Computed values

r²SCAN+U+rVV10 predicts that Sr4Mn2NCl9 (I-42m) has a volume of 25.5 Å³/atom.
r2SCAN gives LuCrCoSi<sub>2</sub> (P4/nmm, No. 129) a net moment of 0.00 μB/atom.
r²SCAN+rVV10 predicts that SrC<sub>3</sub> (P2<sub>1</sub>/c, No. 14) has a net moment of 0.00 μB/atom.
r²SCAN+rVV10 gives Y2NiSnSe6 (C2/m) a volume of 25.1 Å³/atom.
r2SCAN predicts that BaZrWN<sub>4</sub> (Pnma, No. 62) has a volume of 17.5 Å³/atom.
r²SCAN+rVV10 predicts that ZrSe<sub>3</sub> (P2<sub>1</sub>/m, No. 11) has a bulk modulus of 38 GPa.
the RPA on formation and cohesion (on r²SCAN's orbitals) gives LaY<sub>2</sub>H<sub>6</sub> (P4/mmm, No. 123) a formation energy by the RPA of -0.72 eV per atom.
r2SCAN predicts that ScZrMn<sub>3</sub>Co (Cmc2<sub>1</sub>, No. 36) has a density of 6.42 g/cm³, an energy above competing phases of 37 meV/atom, a cohesive energy of 4.20 eV/atom and a states at Fermi level of 0.83 per eV per atom.
r2SCAN predicts that Cu<sub>3</sub>MoO<sub>3</sub> (P2<sub>1</sub>/m, No. 11) has a volume of 12.4 Å³/atom.
r²SCAN+U gives Cu3BeO4 (P42/mmc) a volume of 9.7 Å³/atom.
HSE06 gives K<sub>2</sub>CoO<sub>3</sub> (Cmme, No. 67) a theoretical least direct gap of 3.06 eV.
r²SCAN+rVV10 gives ScCr<sub>2</sub>As<sub>2</sub> (P-3m1, No. 164) an energy of formation of -0.67 eV/atom.
HSE06 predicts that ZnBe3MoN4 (R3m) has a theoretical least direct gap of 2.38 eV.
r²SCAN+U gives V<sub>2</sub>AsO<sub>6</sub> (C2, No. 5) a largest atomic moment of 1.51 μB, a magnetisation of 0.40 T and a lead of parallel spins over the best other order of 2 meV per magnetic atom.
r²SCAN+U gives Co<sub>2</sub>Au<sub>2</sub>O<sub>5</sub> (P-1, No. 2) a density of 9.01 g/cm³, an energy above competing phases of 155 meV/atom and a states at Fermi level of 0.18 per eV per atom.
r2SCAN predicts that the (11-20) surface of Pd2PtCuHg2 (P3m1) has a surface energy of 1.05 J/m2.
derived from DFT (r²SCAN) predicts that Li<sub>24</sub>Zr<sub>6</sub>O<sub>19</sub>(O<sub>2</sub>)<sub>5</sub> (P1, No. 1) (start: r²SCAN) has a band gap of the r2SCAN run from which G0W0 starts of 2.80 eV.
r2SCAN gives Sr3V2MoGe3 (Pmma) (remark: the magnetic order is undecided) a net moment of 0.01 μB/atom.
r2SCAN predicts that CuAl<sub>2</sub>PN<sub>4</sub> (Pmn2<sub>1</sub>, No. 31) has a shear modulus of 118 GPa and a Young's modulus of 299 GPa.
r²SCAN+rVV10 predicts that RbBa<sub>2</sub>BiTe (Pnma, No. 62) has a density of 5.13 g/cm³, an energy above competing phases of 83 meV/atom and a cohesive energy of 3.39 eV/atom.
r2SCAN gives Ta<sub>5</sub>Re<sub>2</sub>Os<sub>8</sub>Al<sub>5</sub>(102) surface (I4/mmm, No. 139) a work function of 4.60 eV.
r2SCAN predicts that β-Nb<sub>2</sub>C (P-31m, No. 162) has a volume of 14.1 Å³/atom.
r2SCAN predicts that Ti<sub>9</sub>Mo<sub>3</sub>Al<sub>4</sub> (Pmm2, No. 25) has an energy of formation of -0.34 eV/atom.
r2SCAN predicts that MgZrCu<sub>4</sub> (F-43m, No. 216) has a density of 7.15 g/cm³, an energy above competing phases of 7 meV/atom, a cohesive energy of 3.99 eV/atom and a states at Fermi level of 0.34 per eV per atom.